## monoclinic Nb₂VC₂(001) slab (C2/m), film thickness 11.0 Å
HSE results
workfunction: 3.05 eV

## triclinic Ba₂LaRuO₆ (P1̄), silicon incorporated on the ruthenium sublattice, 1-in-4 replacement
MACE-MPA-0+D3(BJ) (machine-learned potential) results
remark: not the ground state
substitution energy: -4.25 eV